Cu2NiIn [P4/nmm]
functional: HISS
calculated VBM–CBM gap: 0.0 eV

Zn3SeTe2 [P63mc]
functional: DFT-HSE06
calculated VBM–CBM gap: 1.6 eV

cadmium sulfide (CdS) [P42/mnm], (1 1 0) facet, 12.5 Å film
functional: N12-SX
calculated VBM–CBM gap: 0.2 eV
experiment: bulk CdS (hexagonal): band gap = 2.5 eV (direct, bulk)

Mg2TeS5 [C2/c]
functional: DFT-PBEsol
calculated VBM–CBM gap: 0.0 eV

TaNbC2 (1 0 0) surface [P4/nmm], 7.9 Å film
functional: DFT-PBEsol
calculated VBM–CBM gap: 0.0 eV

Ba4Bi2O [I4mm]
functional: DFT-r2SCAN
calculated VBM–CBM gap: 0.9 eV

NiAs-type magnesium telluride (11-20) surface [P63/mmc], 12.5 Å film
functional: DFT-r2SCAN
calculated VBM–CBM gap: 2.1 eV
experiment: bulk MgTe (zincblende, F-43m): band gap = 3.4 eV (direct, low temperature)

V2Ni3 [Cmcm], (100) surface, 19.0 Å film
functional: DFT-r2SCAN
calculated VBM–CBM gap: 0.0 eV

HfZrTiSnS8 [P2/m]
functional: r²SCAN+D3(BJ)
calculated VBM–CBM gap: 0.3 eV

Ta4Pt4SiGe3 [Cm]
functional: r²SCAN+SOC
calculated VBM–CBM gap: 0.0 eV

Sr5N2Se2 [C2/m]
functional: DFT-HSE06
calculated VBM–CBM gap: 1.5 eV

Li2SnS3 [Cc]
functional: rSCAN
calculated VBM–CBM gap: 2.5 eV
experiment: Li2SnS3 (monoclinic, C2/c): band gap = 2.38 eV

Cs2KNaAu2As2 [Pm]
functional: PBE0
calculated VBM–CBM gap: 2.1 eV

Mo3S2Se4 [Cm]
functional: HLE16
calculated VBM–CBM gap: 1.1 eV

TaNb3Ru4 (1 1 0) surface [P4/mmm], 10.7 Å film
functional: HSE12s
calculated VBM–CBM gap: 0.0 eV

HfB2, (10-11) film, about 15 Å thick, with Ti for the outermost Hf
functional: N12
calculated VBM–CBM gap: 0.0 eV